Simulation summary

| formula | symmetry | system | theory | remark | result |
|---|---|---|---|---|---|
| electron-impact fragmentation of MnOF gas into the cation MnO⁺ and the atomic anion F⁻ | - | - | B2GP-PLYP-D3(BJ)//ωB97X-D3(BJ) | not checked against measurements | thermochemical threshold energy at 0 K 10.04 eV |
| Al | Fm-3m | Y on Al's site | RPBE | the same calculation in PBEsol missed its lab check | relaxation volume 18.1 Å³; slope of the formation energy with tensile biaxial strain in the (111) plane -92 meV/%; slope of the formation energy with tensile strain under uniaxial stress along [100] -25 meV/% |
| elementary step CCHCHCHC(C)CHC* + O* → CCHC(C)CHCCHC* + OH* on Ru(10-11) | - | - | optB88-vdW//rev-vdW-DF2 | not checked against measurements | reaction energy (each species adsorbed separately) 0.20 eV |
| Fe (iron) | Im-3m | decohesion at a (110) layer of antimony atoms substituting for iron, 1 Sb per 4 primitive in-plane unit cells (planar density 4.55 × 10¹⁴ cm⁻²), electrically neutral cell, fracture plane between layers initially 1.97 Å apart | RPBE on rescaled PBEsol geometries | not checked against measurements | relaxed work of separation (both faces together) 2.83 J/m² |
| gas-phase reaction between MoO₂Br₂ and SiH₂ yielding the insertion product MoO₂(SiH₂Br)Br | - | - | CCSD(T)//ωB97X-D3(BJ) | the same calculation in ωB97M-V missed its lab check on activation energies; its basis overbinds saddles with such heavy atoms, so the barrier is probably too low | transition-state enthalpy at 298 K (relative to the separated reactants, singlet path, step 2 of 2) -156.4 kJ/mol |
| Si (silicon) | Fd-3m | Si primary knock-on atom (PKA), single 18.8 eV recoil along [-0.49 -1 -0.87] in a 144-atom cell at 0 K, 4-fold Si coordination, launched 56° from the vector to a bonded neighbour, initial line of flight passing 1.4 Å from the Si atom 3.6 Å ahead | r²SCAN molecular dynamics | - | kinetic energy of the struck atom (at 37.6 fs) 7.28 eV; kinetic energy of the struck atom (at 55.45 fs) 6.76 eV; kinetic energy of the struck atom (at 81.89 fs) 0.09 eV; kinetic energy of the struck atom (at 122.86 fs) 0.03 eV |
| electron-induced fragmentation of a free Pt(O₂CH)₂ molecule into Pt(O₂CH) + O₂CH⁺ + 2e⁻ with the ion in a rearranged structure | - | - | PBE0-D3(BJ)//ωB97X-D3(BJ) | not checked against measurements | thermochemical threshold energy at 0 K 12.23 eV |
| amorphous In-Ga-Zn-O (In:Ga:Zn = 2:1:1) | - | O atom (bonded to 1 In and 2 Ga; 3.35 Å from the defect) at interstitial H (charge +1; as a hydroxyl; nearest metals Ga at 2.4 Å, In at 2.7 Å, In at 2.8 Å, Ga at 2.9 Å and Zn at 3.0 Å) | HSE06 on r²SCAN geometries | such values missed their lab check; a learned potential made the glass | quadrupole coupling C_Q of ¹⁷O 6.35 MHz |
| gaseous RuCl2 | - | name: ruthenium dichloride | binary-encounter-Bethe (BEB) theory on Hartree-Fock orbitals with an ωB97M-V threshold | not checked against measurements; Hartree-Fock's electronic state may differ from DFT's | total electron-impact ionization cross section at 12 eV 0.217 Å²; total electron-impact ionization cross section at 15 eV 1.62 Å²; total electron-impact ionization cross section at 20 eV 4.27 Å²; total electron-impact ionization cross section at 30 eV 7.67 Å²; total electron-impact ionization cross section at 50 eV 10.3 Å²; total electron-impact ionization cross section at 70 eV 10.8 Å² |
| amorphous In-Ga-Zn-O (In:Ga:Zn = 3:1:2) | - | Zn atom (bonded to 4 O; 3.63 Å from the defect) at an O vacancy (charge 0; the missing O was bonded to 1 In, 1 Ga and 2 Zn; nearest metals Ga at 1.8 Å, Zn at 1.9 Å, Zn at 2.4 Å, In at 2.5 Å and In at 3.4 Å) | DFT-r2SCAN | such values missed their lab check; a learned potential made the glass | quadrupole coupling C_Q of ⁶⁷Zn -4.6 MHz; field-gradient asymmetry η 0.71 |
| pristine W(110) | - | C atom (in CH3; bonded to 3 H, and to 3 W of the surface) of reacted SiMe2(NMe2)2 (split into C5H15N2Si (on W) and CH3 (on W)), coverage = 0.88/nm2 | PBEsol ΔSCF on r²SCAN+rVV10 geometries | its lab check passed, but had no case like this; other products may be lower | core-level C 1s binding energy (from the Fermi level, calibrated to one measured line) 284.59 eV |
| SiN:H (amorphous, H content 20 at.%, model Si₄₄N₆₂H₂₆) | - | one Ar atom, energetically preferred site in one glass model, centered 3.26 Å from the nearest atom of the unperturbed network, closest approach Ar–H at 3.26 Å | r²SCAN+rVV10 | not checked against measurements; the glass is a bond-switching model | solution energy (from the free gas, negative if bound) -0.30 eV; zero-point correction to the solution energy 0.01 eV |